| Formula | Method | Remark | Result |
|---|---|---|---|
| tetragonal MnIr(112)/tetragonal HgCdTe2(112) [zincblende (110)] | r2SCAN+rVV10 | this method failed a lab check: work of separation | interfacial work of separation 1.92 J/m2 |
| Al3Sc(111)/RuO2(101) interface | r2SCAN+rVV10 | this method failed its lab check | interfacial work of separation 3.57 J/m2; work of adhesion (lesser of the work of separation and twice the metal surface energy) 3.00 J/m2; wetting angle 0 ° |
| hexagonal C(0001)/rhombohedral ZnPtF6(12-32) | r2SCAN+rVV10 | this method failed a lab check: work of separation | interfacial work of separation 0.25 J/m2 |
| F-43m BAs(111)B on Fdd2 PdF4(110) | r2SCAN+rVV10 | - | interfacial work of separation 4.61 J/m2; closest atomic contact across the interface 1.29 Å; interface dipole -3.93 eV |